DFT results

Formula, Symmetry, Theory, Remark, Alloy formation enthalpy from the Pm-3m parent compounds Ba3AlO and Sr3AlO [meV/atom]
BaSr2AlO, P4/mmm, r2SCAN, doubtful: the cell and its end members may not have kept one structure, 17.13